## free-standing (111) slab of cubic (Fm-3m) HfO2 with 5 cation layers, with 2 H2O taken up on each face per 44 Å² cell
r2SCAN+rVV10 results
remark: not checked against measurements; the film left that phase as it relaxed, and what it became depends on the search; sensitive to the arrangement of H
mean bond length of OH bound to 2 cations (at the face with the lower vacuum level): 2.12 Å
mean Bader charge of OH bound to 2 cations (at the face with the lower vacuum level): -0.68 e
mean bond length of OH bound to 3 cations (at the face with the lower vacuum level): 2.31 Å
mean Bader charge of OH bound to 3 cations (at the face with the lower vacuum level): -0.68 e

## tetragonal Al3 Ru2 in I4/mmm, C_i, most stable site, C next to 2 Al and 4 Ru, C taken from CH4 with release of H2
r2SCAN meta-GGA results
remark: not checked against measurements
solution energy (without zero-point energy): 3.10 eV
solution energy (with zero-point energy): 2.55 eV

## rutile SnO2 in P4_2/mnm, Co_Sn, charge 0, spin 1/2, about D2h symmetry, nucleus: Sn with 6 O at 2.05 to 2.08 Å, 3.15 Å from the atom with the most spin, mean of 2 alike
HSE06 hybrid DFT results
remark: the isotropic part lacks core polarization
isotropic ¹¹⁹Sn hyperfine coupling a: -21.3 MHz
axial ¹¹⁹Sn hyperfine coupling b (A∥ = a + 2b): -1.20 MHz

## Ta(NtBu)(NEt2)3 adsorbed on a free monolayer of WS2, coverage 0.72 per nm², intact
r2SCAN+rVV10 results
shortest nonbonded distance from adsorbate H to surface S: 2.72 Å

## decomposition of CHNH* to CH* + NH* on D0₂₃-structured (I4/mmm) ZrAl3(110) with Al termination
RPBE//rev-vdW-DF2 results
remark: not checked against measurements
reaction energy (each species adsorbed separately): -0.87 eV

## hydroxylated α-Al2O3(0001) with 5.1 μ1-OH and 5.1 μ-OH per nm², etch step *Al + *OH + HBr(g) → *Al-Br + H2O(g) (HBr turning OH into H2O), 1.37 nm² cell
r2SCAN+rVV10 results
remark: not checked against measurements; a barrierless path may exist; a higher saddle may lie on the way; other bonds change too; the saddle covers only a later part of the step
activation barrier (from the start of the path): 0.10 eV
transition-state energy (relative to the separated reactants): -0.88 eV

## zinc-blende InP in F-43m, H_i–C_P, charge 0, atom: In with 1 C at 2.22 Å and 3 P at 2.58 to 2.60 Å, 2.2 Å from the defect
r2SCAN ΔSCF results
remark: such values missed their lab check, which had only other elements; one k-point can split like atoms by about 0.3 eV
core-level In 3d binding-energy shift (relative to the perfect crystal): -0.23 eV
initial-state part of the In 3d shift (relative to the perfect crystal): -0.29 eV
final-state (screening) part of the In 3d shift (relative to the perfect crystal): 0.06 eV

## the aqueous cleavage of the Si-Si bond of SiF3-SiH(SiH3)2 (a cluster model of silicon) by HF, 3 further explicit waters, etchant at 1 mol/L, an alternative to the lowest path found, associative path
LC-ωPBE-D3(BJ)/SMD//B3LYP-D4 results
remark: this method missed its lab check
Gibbs energy barrier at 25 °C (largest rise from the reactants or any minimum reached first): 108.0 kJ/mol

## solid Mn(C5H5)(C3H2F2)(CO)2 (C3H2F2 has SMILES C=C=C(F)F), molecular crystal, space group P-1, 2 formula units per primitive cell
rev-vdW-DF2 results
mean Mn-C bond length: 2.044 Å
shortest intermolecular F-H contact: 2.37 Å
shortest intermolecular F-C contact: 3.00 Å
shortest intermolecular O-H contact: 2.48 Å
shortest intermolecular Mn-F contact: 4.15 Å

## cubic ordered Ga0.25Al0.75P in P-43m, As_Al, an ordered alloy
DD-RSH-CAM results
distance from the As atom to its nearest neighbour, P (charge +2): 2.34 Å
displacement of the As atom from the lattice site (charge +2): 0.01 Å

## outward hopping of atomic H at the Mo(100) facet, the most weakly bound atom of an adsorbed layer of 10.1 H atoms/nm² (8 per cell), with the others left on the surface, from its most stable site 2.15 to 4.3 Å deep to that up to 2.15 Å deep
RPBE on rescaled rev-vdW-DF2 geometries results
remark: not checked against measurements
overall barrier (without zero-point energy): 0.21 eV

## H in fcc Ir (at the Σ5 (001) twist GB), interstitial, 1.35 solute atoms per nm²
PBEsol + Landauer transport results
remark: the same calculation in r2SCAN missed its lab check on pure metals' clean boundaries; may not be converged
specific resistance added to the clean boundary's: 0.012 fΩ m²
specific resistance: 0.613 fΩ m²
mean electron reflection probability: 55.6 %
Landauer conductance per area: 0.9068 ×10¹⁵ S/m²